Calculated properties

At the r2SCAN meta-GGA level, hexagonal BaRh2In [P63/mmc] shows a states at the Fermi level of 0.85 per eV per atom. According to r2SCAN meta-GGA, Sc2Au2Zn15 [R-3m] has a formation energy of -0.25 eV per atom. At the r2SCAN meta-GGA level, Zr2Nb2Ru [I4/mmm] shows a mean Bader charge (Zr) of 1.19 e, a mean Bader charge (Nb) of -0.33 e and a mean Bader charge (Ru) of -1.71 e. According to r2SCAN meta-GGA, SrCa2AsN [P4/mmm] has a r2SCAN gap without the coupling of 0.66 eV. At the r²SCAN+rVV10 level, triclinic C25H28O4 [P1] shows a mean Bader basin volume (C) of 8.9 Å³, a mean Bader basin volume (H) of 6.8 Å³ and a mean Bader basin volume (O) of 16.2 Å³. According to r2SCAN meta-GGA, orthorhombic Ca3Au9Sb2 [Immm] has a permittivity at 633 nm (ε1) of -9.7 and a permittivity at 633 nm (ε2) of 19. At the HSE06 hybrid DFT level, monoclinic CsAc(CO3)2 [C2/c] shows a calculated least direct gap of 6.42 eV, a calculated band gap with spin-orbit coupling of 6.41 eV and a calculated least direct gap with spin-orbit coupling of 6.43 eV. According to r2SCAN meta-GGA, orthorhombic CaCo2SbN [Cmcm] has a net magnetic moment of 0.00 μB per atom.